crystal	symmetry	case	theory	remark	result
MnIr0.25Pd0.75	P4/mmm	random mixed crystal	r²SCAN	-	formation energy from the elements -0.51 eV per atom
Cu0.75Ag0.25GaSe2	I-42d	random mixed crystal	r²SCAN	-	mixing enthalpy ΔH_mix 7.2 meV atom⁻¹; interaction parameter of mixing Ω_mix 0.154 eV per shared site; density 5.57 g cm⁻³; relative volume of mixing ΔV_mix/V_Vegard -0.1 %
NZP-type RbZr2(PO4)3	-	V(Rb)	r2SCAN with HSE06 band edges	further charges may be stable	acceptor ionization energy (0/-1) 1.20 eV; Ec − ε(0/-1) 5.12 eV
ordered In0.25Al0.75As	P-43m	Mg(In)	HSE06	-	acceptor ionization energy (0/-1) 0.09 eV; Ec − ε(0/-1) 2.09 eV